Computed values

Task: estimate the r2SCAN result for the (010) surface plane of BaScAuSe3 [P21/m, no. 11] (4.1 Å thick layer).
Answer: conduction band minimum below the vacuum level 3.46 eV